At the PBEsol level, Sr2PdCuAs2 (space group P-6m2) shows a volume per atom of 22.4 A^3/atom. According to r2SCAN, HfZr3Pd2 (space group P4mm) has a volume per atom of 19.8 A^3/atom. At the HSE06+D3(BJ) level, a freestanding sheet of MnCoO4 (space group C2/m) (1L) (remark: doubtful: this k-mesh is coarse for a metal) shows a CBM depth below vacuum of 6.79 eV. According to PET-OMat-S (machine-learned potential), a (1 0 0)-oriented surface of Au4Cu3 (space group I4/mmm) (4.4 Å thick) has a surface energy σ of 1.17 J/m^2. According to PBEsol, BaCo2Ge2 (space group I4/mmm) has an electronic density of states near the Fermi level (within about 0.4 eV) of 0.534 states/eV per atom. At the PBEsol+DMFT level, a neutral silicon antisite on the aluminum site (Si_Al) in Sc3MnAl3Si2 (space group P31m) (supercell of 27 atoms) (remark: not the ground state) shows a largest local d moment surviving at long times in the paramagnet of 1.896 μB and a maximum short-time (τ = 0) d-shell moment of 2.559 μB. At the AM05 level, KBaSb (space group P6_3/mmc) shows a volume per atom of 38.2 A^3/atom. According to PBEsol, a neutral magnesium antisite on the barium site (Mg_Ba) in BaMgSi (space group Pnma) (24-atom cell, chemical potentials of the pure elements) has a defect formation energy of 1.23 eV. According to PBEsol, FeCo2Pd2Pt (space group Cm) (remark: doubtful: the cell and its end members may not have kept one structure) has an E_mix (ref. FeCo2Pd3 and FeCo2Pt3, both P3m1) of -10.18 meV per atom. According to vdW-DF-cx, a (1 1 0)-oriented surface of ZnV2O6 (space group Amm2) (7.4 Å thick) has an E_vac − E_VBM of 7.72 eV. At the HSE06 level, KHSeO3 (space group P-1) shows an a-axis lattice constant of 5.157 Å, a b of 5.772 Å and a c of 6.768 Å. At the PBEsol+U level, a neutral oxygen vacancy (V_O) (next to 2 Ti) in Ba3Ti2MnO9 (space group P-3m1) (supercell of 45 atoms) shows a total magnetic moment per cell of 11 μB and a largest single-site spin moment (m_max) of 3.776 μB. At the rVV10 level, a neutral selenium vacancy (V_Se) (site 1 of 6) in W3ReS2Se6 (space group Pm) (24-atom cell, chemical potentials of the pure elements) (remark: doubtful: the cells may differ in a second way, such as a distortion that only some of them made, so their differences needn't come from the stated change) shows a defect formation energy of 2.61 eV. At the PBEsol level, Si substituting for As (site 1 of 2) in SrLaAs2O8 (space group I-4) (1 in 4) shows an electronic density of states near the Fermi level (within about 0.4 eV) of 0.740 states/eV per atom. According to PET-OMat-S (machine-learned potential), a cadmium-on-silver substitution (Cd_Ag) in ScPt2Ag (space group I4/mmm) (site fraction 1/8) has a substitution energy of -0.37 eV. According to r2SCAN, Ir2CuPd (space group F222) has an electronic density of states near the Fermi level (within about 0.4 eV) of 0.837 states/eV per atom, a Voigt–Reuss–Hill shear modulus of 109.8 GPa, a Young's modulus (Voigt–Reuss–Hill average) of 290.7 GPa, a ν (Hill average) of 0.323, a longitudinal wave speed cL in a polycrystal of 5.003 km s⁻¹ and a speed of sound (shear waves, polycrystal) of 2.558 km s⁻¹.